{"formula": "Sn2Ag4Mg3", "sg": "C2/m, monoclinic", "xc": "r2SCAN", "lightness in the CIE L*a*b* color space": 84, "a*": 0.00, "CIELAB b* (+ yellow, − blue)": -3, "metric chroma C*_ab": 3}
{"formula": "Ga5InSc6", "sg": "Immm, orthorhombic", "xc": "r2SCAN", "volume [Å3/atom]": 19}
{"formula": "Mg3ZrCo8", "sg": "P3m1", "xc": "r2SCAN", "magnetization M [Bohr magnetons per atom]": 1.0}
{"formula": "Al8Rh", "sg": "I4/mmm, tetragonal", "xc": "r2SCAN", "electric field gradient (EFG) V_zz at rhodium nuclei [×10²¹ V/m²]": 1.65, "η of the EFG at Rh": 0.00}
{"formula": "Cd2Na2TeO6", "sg": "C2/m, monoclinic", "xc": "r2SCAN", "m* of holes at 16° from the normal to (100) [m_e]": 5.2, "hole effective mass along the b axis [m_e]": 9.1, "effective mass of holes at 16° to the c-axis [m_e]": 19}
{"formula": "Pd6CaSi4", "sg": "P-6m2, hexagonal", "xc": "r2SCAN", "electric field gradient (EFG) V_zz at calcium nuclei [×10²¹ V/m²]": -1.47, "η of the EFG at Ca": 0.00, "size of the Ca NMR quadrupolar coupling C_Q [MHz]": 1.45, "highest Ca NQR frequency [MHz]": 0.311}
{"formula": "InMg2Ba6", "sg": "Fmmm, orthorhombic", "xc": "r2SCAN", "highest In NQR frequency [MHz]": 1.54}
{"formula": "Pd2YbSiP", "sg": "I4mm, tetragonal", "xc": "r2SCAN", "unscreened Drude plasma energy [eV]": 4.07, "minimum Drude plasma frequency over polarization directions [eV]": 3.68, "energy of the lowest-lying plasmon [eV]": 16.31, "plasmonic FOM (−Re ε/Im ε) at 633 nm": 0.12, "solar energy absorption of an opaque layer [%]": 47, "VLT (10 nm film) [%]": 38}
{"formula": "Rh4TiLa2Si3", "sg": "P-4m2, tetragonal", "xc": "r2SCAN", "volume-normalized absorption cross section of a small nanosphere in water (400–700 nm) [μm²/μm³]": 13, "volume-normalized absorption cross section of a small nanosphere in water (700–1350 nm) [μm²/μm³]": 6.0}
{"formula": "WTbBaNaO6", "sg": "F-43m, cubic", "xc": "r2SCAN", "energy separation ΔE to the next valence band [eV]": 0.00}
{"formula": "Sc2Rb2Sb2S", "sg": "I4/mmm, tetragonal", "xc": "HSE06", "calculated band gap with SOC [eV]": 0.00}
{"formula": "USc2K2S6", "sg": "C2/m, monoclinic", "xc": "r2SCAN+rVV10", "maximum sphere-projected spin moment [Bohr magnetons]": 1.88}
{"formula": "InMnBi2O6", "sg": "P1, triclinic", "xc": "r2SCAN+U", "number of electrons in occupied 5s states per In atom": 0.5, "occupied In 5s band center relative to the valence band maximum [eV]": -5.86, "number of electrons in occupied 5p states per In atom": 0.7, "occupied In 5p band center relative to the valence band maximum [eV]": -4.33, "number of electrons in occupied 2p states per O atom": 5.0, "occupied O 2p band center relative to the valence band maximum [eV]": -3.02}
{"formula": "CuYbSb2", "sg": "P4/nmm, tetragonal", "xc": "r2SCAN", "imaginary part of the interband dielectric function at 3 eV": 11, "imaginary part of the interband dielectric function at 5 eV": 7.8}
{"formula": "HfTa2B4", "sg": "Immm", "xc": "r2SCAN", "unscreened Drude plasma energy [eV]": 4.22, "minimum Drude plasma frequency over polarization directions [eV]": 4.00, "energy of the lowest-lying plasmon [eV]": 22.93, "solar energy absorption of an opaque layer [%]": 43, "VLT (10 nm film) [%]": 23, "bandwidth of hyperbolic dispersion [eV]": 0.00}
{"formula": "CdSrBaSb2", "sg": "Cmc2_1, orthorhombic", "xc": "r2SCAN+rVV10 shifted to the HSE06 gap", "RI at 589 nm (along a)": 4.61, "refractive index n_b at 589 nm": 4.00, "refractive index at 589 nm for light polarized along c": 3.85}
{"formula": "Sc4Ru3Si", "sg": "P4/mmm", "xc": "r2SCAN", "modulus of elasticity in shear [GPa]": 62.6, "E [GPa]": 163, "Poisson's ratio": 0.30, "density [g/cm³]": 6.39, "bulk modulus of elasticity [GPa]": 137, "A^U": 0.03}
{"formula": "Ga2V6P", "sg": "P-62m, hexagonal", "xc": "r2SCAN", "calculated band gap [eV]": 0.0}
{"formula": "Sc2SnSe4", "sg": "Fd-3m", "xc": "r2SCAN+rVV10 shifted to the HSE06 gap", "direct absorption coefficient at 589 nm [per μm]": 29, "maximum theoretical PV efficiency for a 0.5-micrometer-thick absorber (direct absorption only) [%]": 27.4}
{"formula": "Y6Rh2N", "sg": "P21/c", "xc": "r2SCAN", "volume [Å3/atom]": 24}
{"formula": "Er2PmRb3S6", "sg": "C2/m, monoclinic", "xc": "r2SCAN+rVV10 shifted to the HSE06 gap", "long-wavelength index of refraction": 2.15, "electronic dielectric constant": 4.63, "refractive index at a wavelength of 589 nm": 2.25, "birefringence Δn at long wavelengths": 0.089, "optical anisotropy Δn (589 nm)": 0.113, "Abbe coefficient": 15}
{"formula": "In3Pt2NiY3", "sg": "P-62m, hexagonal", "xc": "r2SCAN", "number of electrons in occupied 5s states per In atom": 1.1, "E_F-referenced center of mass of the occupied In 5s partial DOS [eV]": -5.88, "number of electrons in occupied 5p states per In atom": 2.3, "E_F-referenced center of mass of the occupied In 5p partial DOS [eV]": -2.64}
{"formula": "Rh5Hf6Mg", "sg": "Immm, orthorhombic", "xc": "r2SCAN", "DOS at the Fermi level (SOC included) [per eV per atom]": 0.58, "cohesive energy including spin-orbit coupling [eV/atom]": 6.04}
{"formula": "Fe2YbP2", "sg": "I4/mmm, tetragonal", "case": "57Fe Mössbauer effect", "xc": "r2SCAN", "Fe isomer shift relative to α-Fe [mm/s]": 0.20, "nuclear quadrupole splitting of Fe [mm/s]": -0.07, "electric field gradient (EFG) V_zz at iron nuclei [×10²¹ V/m²]": -0.39, "η of the EFG at Fe": 0.00, "μ_spin in the Fe atomic sphere [Bohr magnetons]": 0.74}
{"formula": "RhNi2Mg2O6", "sg": "C2/m, monoclinic", "xc": "r2SCAN+U", "Drude plasma energy ħΩ_p [eV]": 1.12, "rms Fermi velocity ⟨v_F²⟩^(1/2) [×10⁵ m/s]": 1.08, "interconnect figure of merit ρλ [×10⁻¹⁶ Ω m²]": 47.1, "minimum plasma frequency [eV]": 0.99, "maximum plasma frequency [eV]": 1.35, "product of bulk resistivity and mean free path (ρ_0λ) along the optimal axis [×10⁻¹⁶ Ω m²]": 35.7}
{"formula": "Zr2TiN", "sg": "Immm", "xc": "r2SCAN", "volume-normalized absorption cross section of a small nanosphere in water (400–700 nm) [μm²/μm³]": 15, "volume-normalized absorption cross section of a small nanosphere in water (700–1350 nm) [μm²/μm³]": 5.2}
{"formula": "Cu3Mn2F12·12H2O", "sg": "P-1, triclinic", "xc": "r2SCAN+U", "effective mass of holes at 2° to the c-axis [m_e]": 2.1, "hole effective mass at 15° from the b axis [m_e]": 18, "m* of holes at 15° from the normal to (100) [m_e]": 25}
{"formula": "Co2PaO4", "sg": "Imma", "xc": "r2SCAN+U", "density-of-states mass of conduction electrons [m_e]": 3.6, "N_c at 300 K [cm⁻³]": 1.7e+20, "energy separation to the next conduction band of the same spin [eV]": 0.09, "spin splitting between the conduction band edges [eV]": 0.00, "hole eff. mass [m_e]": 4.8, "DOS effective mass m*_DOS (holes) [m_e]": 4.8}
{"formula": "CmVS3", "sg": "Pnma, orthorhombic", "xc": "r2SCAN", "absolute difference between majority- and minority-spin VBM energies [eV]": 0.17, "opposite-spin conduction band edge above the CBM [eV]": 0.02}
{"formula": "CrNaRb2Cl6", "sg": "Fm-3m, cubic", "xc": "HSE06", "calculated smallest valence-to-conduction band separation at the same k-point [eV]": 3.90}
{"formula": "CaSr5O6", "sg": "C2/m, monoclinic", "xc": "r2SCAN", "46 component of the elastic stiffness tensor in Voigt notation [GPa]": 4.9}
{"formula": "ZnRh2Ge", "sg": "Fm-3m, cubic", "xc": "r2SCAN", "R at λ = 450 nm [%]": 48, "R at λ = 550 nm [%]": 50, "R at λ = 633 nm [%]": 46, "R at λ = 650 nm [%]": 46}